1. clean NiSi(010) slab (Miller indices referred to the Pnma cell with b shortest), surface Si atom (bonded to 4 Ni and Si, and to Si of the adsorbate; 0.2 Å above the adsorbate-free surface's top heavy atom) beside intact adsorbed SiH2I2, coverage 0.89 × 10¹⁴ cm⁻²: r²SCAN ΔSCF on r²SCAN+rVV10 geometries (remark: its lab check passed, but had no case like this; the thin slab distorts; the surface is metastable, as it has a lower form; partly dissociated, with a bond stretched by over 18%; at best metastable, as a reacted form is lower) E_B(Si 2p3/2) (E_F = 0, calibrated to one experimental line) 99.25 eV, silicon 2p3/2 core-electron binding energy shift (ΔCEBE) from the same level in the substrate -0.32 eV, Si 2p3/2 CLS in the initial-state approximation, relative to the substrate peak -0.33 eV, Si 2p3/2 final-state shift vs. the substrate line 0.01 eV
2. dried amorphous SiO2, with strained, exposed Si and 1.4 free OH per nm², surface Si atom (bonded to 4 O, and to N of the adsorbate; 1.5 Å below the adsorbate-free surface's top heavy atom) beside intact adsorbed trisilylamine, coverage 0.69 per nm²: HSE06 ΔSCF on r²SCAN+rVV10 geometries (remark: its lab check passed, but had no case like this; one small patch, and a learned potential made the glass; the surface is metastable, as it has a lower form; at best metastable, as a reacted form is lower) Si 2p3/2 XPS binding energy referred to the vacuum level of the surface before adsorption and calibrated to a single measured peak 109.34 eV, silicon 2p3/2 core-electron binding energy shift (ΔCEBE) from the same level in the substrate 0.49 eV
3. H-capped Si(111) with H bonded 1:1 to the top-layer Si atoms, surface Si atom (bonded to H and 3 Si, and to Mo of the adsorbate; level with the adsorbate-free surface's top heavy atom) beside reacted MoO2Cl2 (split into Cl2MoO (on H and Si) and O (on Si)), coverage 0.87 × 10¹⁴ cm⁻²: r²SCAN ΔSCF on r²SCAN+rVV10 geometries (remark: its lab check passed, but had no case like this; other products may be lower) Si 2p3/2 XPS binding energy referred to the vacuum level of the surface before adsorption and calibrated to a single measured peak 104.09 eV, silicon 2p3/2 core-electron binding energy shift (ΔCEBE) from the same level in the substrate 0.10 eV, Si 2p3/2 CLS in the initial-state approximation, relative to the substrate peak -0.01 eV, Si 2p3/2 final-state shift vs. the substrate line 0.11 eV
4. bare β-Si3N4(0001), Si atom (bonded to 4 Cl, and to N of the surface) of intact adsorbed SiCl4, coverage 0.67 per nm²: PBEsol ΔSCF on r²SCAN+rVV10 geometries (remark: its lab check passed, but had no case like this; the surface is metastable, as it has a lower form; at best metastable, as a reacted form is lower; less sure, as electrons probably drifted into a level that the hole pulls down) Si 2p3/2 XPS binding energy referred to the vacuum level of the surface before adsorption and calibrated to a single measured peak 109.58 eV, silicon 2p3/2 core-electron binding energy shift (ΔCEBE) from the same level in the substrate 2.85 eV